RPBE//r2SCAN+rVV10 predicts that the reaction Si-H* + HfCl4 → Si-HfCl3* + HCl (ligand exchange on a hydrogen-ended surface) on dimerized Si0.5Ge0.5(100)-2×1 with one H adsorbed at each end of every dimer (surface supercell of 1.22 nm²) (remark: not checked against measurements; one random arrangement of the alloy) has an E_a from the adsorbed state of 1.78 eV, a transition-state energy relative to the separated reactants of 2.18 eV, a barrier for the back reaction of the adsorbed products of 0.22 eV and a maximum uphill energy along the full pathway through desorption, from any state to any later one of 2.18 eV. rev-vdW-DF2//r2SCAN+rVV10 predicts that the etch step (*N)3Si(NH2) + HF(g) + H2O(g) → (*N)2SiF(NH2) + *NH + H2O(g) (HF breaking the Si-N back bond, with H2O as the proton's relay) on a-Si3N4 with 4.3 NH2/nm² and 4.3 NH/nm² (at the Si atom initially coordinated to four N atoms at 1.72, 1.75, 1.77 and 1.77 Å, breaking the 1.77 Å bond, 1.16 nm² supercell) (remark: r2SCAN+rVV10 missed its lab check on barriers; a lower path may exist; its edge-sharing tetrahedra may be unusually reactive; one patch of a glass that a learned potential made; one site of one small amorphous model; the surface is metastable, as it has a lower form) has an E_a (from the adsorbed state) of 1.64 eV, a transition-state energy relative to the separated reactants of 0.33 eV and a transition-state energy relative to the adsorbed products of 1.78 eV. optB88-vdW//r2SCAN+rVV10 gives the reaction Hacac → acac* + H* (by O-H scission, opening one of the surface's Si-O bonds; Hacac = acetylacetone (enol)) on methylated a-SiO2 representing SiOCH, with surface densities of 2.8 nm⁻² for Si-CH3 and 1.4 nm⁻² for OH (supercell area of 1.45 nm²) (remark: r2SCAN+rVV10 missed its lab check on barriers; a lower path may exist; one patch of a glass that a learned potential made; the slab may have a lower form) an activation barrier relative to the adsorbed state of 1.73 eV and a transition-state energy relative to the separated reactants of 0.72 eV. r2SCAN+rVV10 gives the reaction Si-O + HBr → Si-Br + H-O of one molecule with one Si-O bond in organosilicate glass (SiCOH) with two methyl groups to three Si (modelled as Si27C18O45H54) (at the bond with the lowest transition state found) (remark: barely checked against measurements; the glass is a bond-switching model; probably about 0.2 eV too low, to judge by coupled cluster on molecules) a ΔE‡ relative to the molecule's lowest minimum beside the bond of 0.87 eV.